Calculated properties

At the r²SCAN molecular dynamics level, a struck B lattice atom in boron nitride (BN) (space group F-43m) (one 51.4 eV recoil event along [1 1 0.17] in a 184-atom cell at 0 K, 4-fold coordinated by N, launched 28° from the vector to a bonded neighbour, initial line of flight passing 0.3 Å from the B atom 2.5 Å ahead) shows a PKA displacement magnitude Δr(t = 2.23 fs) of 0.66 Å, a PKA displacement magnitude Δr(t = 3 fs) of 0.85 Å, a PKA displacement magnitude Δr(t = 4.7 fs) of 1.22 Å, a PKA displacement magnitude Δr(t = 6.7 fs) of 1.58 Å, a PKA displacement magnitude Δr(t = 10.33 fs) of 2.00 Å and a PKA displacement magnitude Δr(t = 15.02 fs) of 2.43 Å.
At the r²SCAN molecular dynamics level, a struck P lattice atom in indium monophosphide (InP) (space group F-43m) (single 14.3 eV recoil along [-0.2 -1 -0.57] in a 144-atom cell at 0 K, 4-fold In coordination, launched 29° from the vector to a bonded neighbour, initial line of flight passing 1.2 Å from the In atom 2.2 Å ahead) shows a PKA displacement magnitude Δr(t = 3.59 fs) of 0.34 Å, a PKA displacement magnitude Δr(t = 6.06 fs) of 0.56 Å, a PKA displacement magnitude Δr(t = 8.69 fs) of 0.78 Å, a PKA displacement magnitude Δr(t = 11.67 fs) of 0.99 Å, a PKA displacement magnitude Δr(t = 17.19 fs) of 1.28 Å and a PKA displacement magnitude Δr(t = 26.14 fs) of 1.65 Å.